Relaxed structures from a DFT study of AlH(CH3) adsorbed on Al-terminated RuAl(100) precovered with 2.5 Me-amd per nm²

They can include metastable forms and reference structures, such as a clean host or a free molecule. Learned potentials proposed many of the starting structures, and made any amorphous part.

A slab (Al73C17H40N8Ru54), relaxed in rev-vdW-DF2 with the first 72 atoms held:
192
Lattice="12.6974 0 0 0 12.6974 0 0 0 27.5" pbc="T T F"
Al 0 0 6
Al 4.233 0 6
Al 8.465 0 6
Al 2.116 2.116 6
Al 6.349 2.116 6
Al 10.581 2.116 6
Al 0 4.233 6
Al 4.233 4.233 6
Al 8.465 4.233 6
Al 2.116 6.349 6
Al 6.349 6.349 6
Al 10.581 6.349 6
Al 0 8.465 6
Al 4.233 8.465 6
Al 8.465 8.465 6
Al 2.116 10.581 6
Al 6.349 10.581 6
Al 10.581 10.581 6
Ru 2.116 0 7.496
Ru 6.349 0 7.496
Ru 10.581 0 7.496
Ru 0 2.116 7.496
Ru 4.233 2.116 7.496
Ru 8.465 2.116 7.496
Ru 2.116 4.233 7.496
Ru 6.349 4.233 7.496
Ru 10.581 4.233 7.496
Ru 0 6.349 7.496
Ru 4.233 6.349 7.496
Ru 8.465 6.349 7.496
Ru 2.116 8.465 7.496
Ru 6.349 8.465 7.496
Ru 10.581 8.465 7.496
Ru 0 10.581 7.496
Ru 4.233 10.581 7.496
Ru 8.465 10.581 7.496
Al 0 0 8.993
Al 4.233 0 8.993
Al 8.465 0 8.993
Al 2.116 2.116 8.993
Al 6.349 2.116 8.993
Al 10.581 2.116 8.993
Al 0 4.233 8.993
Al 4.233 4.233 8.993
Al 8.465 4.233 8.993
Al 2.116 6.349 8.993
Al 6.349 6.349 8.993
Al 10.581 6.349 8.993
Al 0 8.465 8.993
Al 4.233 8.465 8.993
Al 8.465 8.465 8.993
Al 2.116 10.581 8.993
Al 6.349 10.581 8.993
Al 10.581 10.581 8.993
Ru 2.116 0 10.489
Ru 6.349 0 10.489
Ru 10.581 0 10.489
Ru 0 2.116 10.489
Ru 4.233 2.116 10.489
Ru 8.465 2.116 10.489
Ru 2.116 4.233 10.489
Ru 6.349 4.233 10.489
Ru 10.581 4.233 10.489
Ru 0 6.349 10.489
Ru 4.233 6.349 10.489
Ru 8.465 6.349 10.489
Ru 2.116 8.465 10.489
Ru 6.349 8.465 10.489
Ru 10.581 8.465 10.489
Ru 0 10.581 10.489
Ru 4.233 10.581 10.489
Ru 8.465 10.581 10.489
Al 8.454 0.002 11.947
Al 4.243 4.225 11.935
Al 2.091 6.355 11.945
Al 4.235 8.483 11.949
Al 10.583 10.575 11.942
Al 12.694 0.009 11.956
Al 2.12 2.102 11.951
Al 6.359 2.119 11.961
Al 10.581 2.128 11.952
Al 8.485 4.249 12.01
Al 12.681 4.244 11.973
Al 10.562 6.338 11.986
Al 6.378 6.362 11.999
Al 8.466 8.433 11.982
Al 0.002 8.459 11.963
Al 2.128 10.572 11.976
Al 6.328 10.588 11.982
Al 4.237 12.687 11.955
Ru 6.369 0.023 13.544
Ru 0.012 2.146 13.525
Ru 4.27 2.117 13.494
Ru 8.451 2.063 13.521
Ru 2.104 4.241 13.471
Ru 6.368 4.237 13.501
Ru 4.171 6.347 13.45
Ru 0.032 6.36 13.542
Ru 2.091 8.451 13.521
Ru 6.35 8.48 13.542
Ru 10.608 8.458 13.506
Ru 0.01 10.569 13.492
Ru 8.445 10.613 13.475
Ru 2.11 12.669 13.529
Ru 10.547 12.687 13.499
Ru 10.603 4.231 13.557
Ru 4.229 10.585 13.553
Ru 8.43 6.325 13.952
Al 4.248 0.008 14.725
Al 2.15 2.119 14.719
Al 10.583 2.099 14.718
Al 4.221 4.233 14.705
Al 4.204 8.458 14.71
Al 10.585 10.576 14.727
Al 12.67 12.693 14.726
Al 10.692 6.352 14.786
Al 8.493 8.604 14.765
Al 6.382 2.167 14.915
Al 8.484 4.036 14.904
Al 2.099 6.324 14.919
Al 6.099 6.341 14.86
Al 0.043 8.502 14.939
Al 2.09 10.532 14.929
Al 6.36 10.627 14.931
Al 0.068 4.272 14.953
Al 8.428 12.65 14.951
Al 8.054 6.218 16.47
H 6.301 6.244 16.624
N 6.48 2.566 16.931
N 8.24 4.162 16.922
N 0.525 4.269 16.904
N 2.038 6.064 16.874
N 0.191 8.774 16.895
N 1.787 10.496 16.887
N 6.585 10.749 16.898
N 8.331 12.319 16.905
H 9.785 1.099 17.073
H 11.949 2.624 17.072
H 11.844 6.982 17.127
H 2.976 7.918 17.06
H 4.805 9.675 17.062
H 3.372 11.835 17.096
H 5.258 0.894 17.173
H 10.281 4.628 17.178
C 1.43 5.057 17.512
C 0.867 9.748 17.519
C 7.537 11.439 17.541
C 7.203 3.464 17.561
C 9.311 0.339 17.712
C 5.492 1.821 17.719
C 0.009 3.141 17.677
C 9.486 4.102 17.73
C 2.858 6.995 17.651
C 12.069 7.887 17.716
C 5.678 9.915 17.689
C 2.494 11.504 17.673
H 4.551 2.388 17.836
H 0.788 2.385 17.904
H 9.807 3.06 17.866
H 3.871 6.602 17.86
H 8.608 8.293 17.931
H 1.88 12.405 17.867
H 11.107 8.343 18.006
H 6.135 8.957 17.997
C 8.525 7.212 18.143
H 10.128 12.387 18.084
H 8.858 0.858 18.577
H 12.24 3.45 18.629
H 9.478 6.906 18.602
H 2.382 7.287 18.602
H 12.59 7.55 18.629
H 5.298 10.435 18.585
H 2.862 11.112 18.636
H 5.874 1.546 18.715
H 9.382 4.573 18.721
H 7.732 7.094 18.903
C 6.928 3.799 19.009
C 1.795 4.755 18.952
C 0.565 10.043 18.975
C 7.758 11.215 19.023
H 1.971 3.677 19.079
H 5.844 3.898 19.172
H 0.613 11.122 19.168
H 8.832 11.162 19.245
H 7.404 4.746 19.284
H 2.699 5.282 19.268
H 12.264 9.693 19.256
H 7.3 10.286 19.372
H 0.978 5.027 19.641
H 1.293 9.558 19.649
H 7.347 12.047 19.621
H 7.291 3.018 19.698

A slab (Al73C17H40N8Ru54), relaxed in rev-vdW-DF2 with the first 72 atoms held:
192
Lattice="12.6974 0 0 0 12.6974 0 0 0 27.5" pbc="T T F"
Al 0 0 6
Al 4.233 0 6
Al 8.465 0 6
Al 2.116 2.116 6
Al 6.349 2.116 6
Al 10.581 2.116 6
Al 0 4.233 6
Al 4.233 4.233 6
Al 8.465 4.233 6
Al 2.116 6.349 6
Al 6.349 6.349 6
Al 10.581 6.349 6
Al 0 8.465 6
Al 4.233 8.465 6
Al 8.465 8.465 6
Al 2.116 10.581 6
Al 6.349 10.581 6
Al 10.581 10.581 6
Ru 2.116 0 7.496
Ru 6.349 0 7.496
Ru 10.581 0 7.496
Ru 0 2.116 7.496
Ru 4.233 2.116 7.496
Ru 8.465 2.116 7.496
Ru 2.116 4.233 7.496
Ru 6.349 4.233 7.496
Ru 10.581 4.233 7.496
Ru 0 6.349 7.496
Ru 4.233 6.349 7.496
Ru 8.465 6.349 7.496
Ru 2.116 8.465 7.496
Ru 6.349 8.465 7.496
Ru 10.581 8.465 7.496
Ru 0 10.581 7.496
Ru 4.233 10.581 7.496
Ru 8.465 10.581 7.496
Al 0 0 8.993
Al 4.233 0 8.993
Al 8.465 0 8.993
Al 2.116 2.116 8.993
Al 6.349 2.116 8.993
Al 10.581 2.116 8.993
Al 0 4.233 8.993
Al 4.233 4.233 8.993
Al 8.465 4.233 8.993
Al 2.116 6.349 8.993
Al 6.349 6.349 8.993
Al 10.581 6.349 8.993
Al 0 8.465 8.993
Al 4.233 8.465 8.993
Al 8.465 8.465 8.993
Al 2.116 10.581 8.993
Al 6.349 10.581 8.993
Al 10.581 10.581 8.993
Ru 2.116 0 10.489
Ru 6.349 0 10.489
Ru 10.581 0 10.489
Ru 0 2.116 10.489
Ru 4.233 2.116 10.489
Ru 8.465 2.116 10.489
Ru 2.116 4.233 10.489
Ru 6.349 4.233 10.489
Ru 10.581 4.233 10.489
Ru 0 6.349 10.489
Ru 4.233 6.349 10.489
Ru 8.465 6.349 10.489
Ru 2.116 8.465 10.489
Ru 6.349 8.465 10.489
Ru 10.581 8.465 10.489
Ru 0 10.581 10.489
Ru 4.233 10.581 10.489
Ru 8.465 10.581 10.489
Al 8.457 0.011 11.949
Al 8.465 8.461 11.938
Al 10.582 10.588 11.948
Al 0.012 12.682 11.947
Al 4.245 0.031 11.989
Al 2.148 2.119 11.982
Al 6.33 2.102 12.015
Al 10.556 2.129 11.962
Al 4.229 4.215 11.981
Al 8.463 4.221 11.956
Al 12.692 4.247 11.962
Al 6.357 6.328 11.953
Al 10.592 6.341 11.962
Al 2.107 6.353 11.958
Al 0.018 8.451 11.976
Al 4.215 8.491 11.963
Al 2.122 10.573 11.957
Al 6.341 10.584 11.956
Ru 2.157 0.008 13.505
Ru 10.587 0.025 13.507
Ru 12.655 2.129 13.451
Ru 2.081 4.22 13.522
Ru 6.356 4.195 13.546
Ru 10.59 4.242 13.536
Ru 8.497 6.347 13.492
Ru 12.676 6.337 13.529
Ru 4.239 6.423 13.491
Ru 6.337 8.469 13.488
Ru 10.595 8.454 13.485
Ru -0.001 10.543 13.518
Ru 4.258 10.582 13.525
Ru 8.437 10.572 13.486
Ru 6.34 12.666 13.533
Ru 8.487 2.113 13.564
Ru 2.116 8.469 13.583
Ru 4.224 2.137 13.856
Al 8.483 4.246 14.743
Al 4.224 4.408 14.735
Al 2.096 6.334 14.728
Al 6.379 6.352 14.732
Al 8.471 8.457 14.71
Al 2.132 10.602 14.735
Al 10.56 10.577 14.715
Al 0.021 12.686 14.701
Al 8.468 12.672 14.716
Al 1.901 2.088 14.835
Al 10.638 2.153 14.946
Al 12.648 4.218 14.924
Al 10.611 6.379 14.925
Al 12.661 8.411 14.94
Al 4.262 8.529 14.942
Al 6.338 10.529 14.931
Al 4.295 12.609 14.922
Al 6.444 2.005 14.971
Al 3.888 2.272 16.387
H 2.164 2.052 16.596
N 11.092 2.114 16.888
N 12.51 3.983 16.881
N 10.675 6.681 16.879
N 12.312 8.366 16.895
N 4.561 8.616 16.9
N 6.349 10.138 16.888
N 4.423 0.413 17.033
N 6.449 1.566 17.002
H 9.882 0.418 17.058
H 8.208 2.693 17.062
H 9.652 4.88 17.11
H 0.73 5.847 17.072
H 2.758 7.595 17.134
H 1.243 9.65 17.13
H 7.777 11.641 17.143
H 2.518 12.285 17.226
C 11.961 2.936 17.507
C 11.357 7.649 17.51
C 5.6 9.209 17.507
C 10.674 0.925 17.627
H 8.376 10.037 17.588
C 7.484 10.694 17.624
H 11.494 0.186 17.738
C 5.59 0.802 17.667
H 3.569 4.479 17.743
C 0.564 4.946 17.683
C 9.821 5.807 17.682
C 3.683 7.767 17.708
C 0.353 9.338 17.699
C 7.52 2.206 17.768
C 3.443 12.342 17.82
C 4.192 3.581 17.88
H 8.829 6.249 17.895
H 4.122 6.777 17.928
H 12.468 10.256 17.91
H 5.234 3.929 17.966
H 1.549 4.56 17.996
H 3.795 11.312 18.001
H 8.112 1.485 18.35
H 7.12 2.968 18.46
H 10.286 1.157 18.634
H 0.009 5.265 18.583
H 10.291 5.513 18.636
H 3.392 8.246 18.659
H 0.705 8.916 18.657
H 7.254 10.907 18.678
H 3.197 0.129 18.78
C 12.345 2.629 18.94
H 3.895 3.142 18.851
C 5.984 8.781 18.91
H 12.624 1.569 19.033
C 11.022 7.968 18.953
H 7.075 8.67 18.984
C 5.769 0.479 19.125
H 11.097 9.048 19.135
H 10.005 7.652 19.207
H 5.531 7.824 19.181
H 0.498 3.227 19.277
H 6.821 0.492 19.424
H 5.346 12.196 19.372
H 11.504 2.803 19.631
H 5.242 1.233 19.737
H 11.713 7.471 19.654
H 5.682 9.523 19.669

A slab (Al73C17H40N8Ru54), relaxed in rev-vdW-DF2 with the first 72 atoms held:
192
Lattice="12.6974 0 0 0 12.6974 0 0 0 27.5" pbc="T T F"
Al 0 0 6
Al 4.233 0 6
Al 8.465 0 6
Al 2.116 2.116 6
Al 6.349 2.116 6
Al 10.581 2.116 6
Al 0 4.233 6
Al 4.233 4.233 6
Al 8.465 4.233 6
Al 2.116 6.349 6
Al 6.349 6.349 6
Al 10.581 6.349 6
Al 0 8.465 6
Al 4.233 8.465 6
Al 8.465 8.465 6
Al 2.116 10.581 6
Al 6.349 10.581 6
Al 10.581 10.581 6
Ru 2.116 0 7.496
Ru 6.349 0 7.496
Ru 10.581 0 7.496
Ru 0 2.116 7.496
Ru 4.233 2.116 7.496
Ru 8.465 2.116 7.496
Ru 2.116 4.233 7.496
Ru 6.349 4.233 7.496
Ru 10.581 4.233 7.496
Ru 0 6.349 7.496
Ru 4.233 6.349 7.496
Ru 8.465 6.349 7.496
Ru 2.116 8.465 7.496
Ru 6.349 8.465 7.496
Ru 10.581 8.465 7.496
Ru 0 10.581 7.496
Ru 4.233 10.581 7.496
Ru 8.465 10.581 7.496
Al 0 0 8.993
Al 4.233 0 8.993
Al 8.465 0 8.993
Al 2.116 2.116 8.993
Al 6.349 2.116 8.993
Al 10.581 2.116 8.993
Al 0 4.233 8.993
Al 4.233 4.233 8.993
Al 8.465 4.233 8.993
Al 2.116 6.349 8.993
Al 6.349 6.349 8.993
Al 10.581 6.349 8.993
Al 0 8.465 8.993
Al 4.233 8.465 8.993
Al 8.465 8.465 8.993
Al 2.116 10.581 8.993
Al 6.349 10.581 8.993
Al 10.581 10.581 8.993
Ru 2.116 0 10.489
Ru 6.349 0 10.489
Ru 10.581 0 10.489
Ru 0 2.116 10.489
Ru 4.233 2.116 10.489
Ru 8.465 2.116 10.489
Ru 2.116 4.233 10.489
Ru 6.349 4.233 10.489
Ru 10.581 4.233 10.489
Ru 0 6.349 10.489
Ru 4.233 6.349 10.489
Ru 8.465 6.349 10.489
Ru 2.116 8.465 10.489
Ru 6.349 8.465 10.489
Ru 10.581 8.465 10.489
Ru 0 10.581 10.489
Ru 4.233 10.581 10.489
Ru 8.465 10.581 10.489
Al 8.457 0.011 11.948
Al 8.465 8.462 11.938
Al 10.581 10.588 11.948
Al 0.012 12.682 11.947
Al 4.244 0.031 11.989
Al 2.148 2.119 11.982
Al 6.329 2.102 12.015
Al 10.556 2.129 11.962
Al 4.229 4.215 11.981
Al 8.463 4.221 11.956
Al 12.692 4.247 11.963
Al 6.357 6.328 11.953
Al 10.592 6.341 11.962
Al 2.107 6.353 11.958
Al 0.018 8.451 11.976
Al 4.215 8.491 11.962
Al 2.122 10.574 11.957
Al 6.341 10.584 11.956
Ru 2.157 0.009 13.505
Ru 10.587 0.025 13.507
Ru 12.655 2.129 13.451
Ru 2.08 4.22 13.523
Ru 6.355 4.196 13.545
Ru 10.59 4.242 13.536
Ru 8.497 6.347 13.492
Ru 12.676 6.337 13.53
Ru 4.239 6.423 13.491
Ru 6.337 8.469 13.488
Ru 10.595 8.454 13.484
Ru -0.001 10.543 13.517
Ru 4.258 10.582 13.524
Ru 8.437 10.572 13.486
Ru 6.34 12.666 13.532
Ru 8.487 2.113 13.564
Ru 2.115 8.469 13.582
Ru 4.224 2.137 13.856
Al 8.483 4.247 14.742
Al 4.224 4.408 14.735
Al 2.096 6.335 14.728
Al 6.379 6.352 14.732
Al 8.471 8.458 14.71
Al 2.132 10.602 14.734
Al 10.56 10.578 14.715
Al 0.02 12.686 14.701
Al 8.468 12.673 14.716
Al 1.9 2.087 14.836
Al 10.638 2.153 14.945
Al 12.647 4.218 14.925
Al 10.61 6.38 14.925
Al 12.661 8.412 14.939
Al 4.262 8.53 14.941
Al 6.338 10.529 14.931
Al 4.295 12.609 14.922
Al 6.444 2.006 14.969
Al 3.887 2.271 16.388
H 2.162 2.049 16.596
N 11.087 2.115 16.887
N 12.507 3.983 16.882
N 10.673 6.688 16.879
N 12.311 8.371 16.894
N 4.557 8.618 16.899
N 6.345 10.141 16.888
N 4.426 0.412 17.033
N 6.449 1.57 17.001
H 9.87 0.425 17.058
H 8.202 2.709 17.066
H 9.646 4.889 17.112
H 0.728 5.847 17.072
H 2.749 7.605 17.134
H 1.243 9.654 17.131
H 7.773 11.644 17.144
H 2.525 12.276 17.222
C 11.953 2.939 17.509
C 11.354 7.656 17.509
C 5.596 9.211 17.507
C 10.664 0.929 17.627
H 8.37 10.04 17.596
C 7.478 10.697 17.626
H 11.481 0.187 17.74
C 5.591 0.806 17.668
H 3.559 4.477 17.736
C 0.557 4.949 17.686
C 9.816 5.817 17.682
C 3.675 7.775 17.708
C 0.351 9.344 17.698
C 7.515 2.218 17.77
C 3.447 12.339 17.819
C 4.187 3.583 17.878
H 8.824 6.262 17.892
H 4.109 6.783 17.93
H 12.465 10.263 17.904
H 5.227 3.938 17.961
H 1.539 4.562 18.006
H 3.803 11.311 18.005
H 8.108 1.5 18.355
H 7.107 2.978 18.459
H 10.275 1.163 18.633
H 12.695 5.272 18.581
H 10.283 5.524 18.638
H 3.385 8.256 18.658
H 0.699 8.926 18.657
H 7.244 10.914 18.679
H 3.196 0.128 18.777
C 12.325 2.639 18.946
H 3.892 3.149 18.852
C 11.015 7.982 18.949
C 5.979 8.784 18.911
H 12.596 1.579 19.049
H 7.07 8.674 18.985
C 5.768 0.491 19.127
H 11.088 9.063 19.127
H 9.998 7.665 19.202
H 5.525 7.826 19.18
H 0.479 3.234 19.285
H 6.82 0.499 19.425
H 5.339 12.212 19.38
H 11.48 2.824 19.63
H 5.246 1.252 19.735
H 11.705 7.489 19.655
H 5.675 9.526 19.669
